{"formula": "PtRh₅CrMo", "sg": "Amm2", "xc": "r2SCAN", "density [g/cm³]": 12.72, "E_coh [eV atom⁻¹]": 5.46, "total DOS at the Fermi energy [per eV per atom]": 1.044}
{"formula": "niobium triselenide", "sg": "P2₁/m", "case": "treated as non-magnetic", "xc": "r2SCAN+rVV10", "volume [Å3/atom]": 21}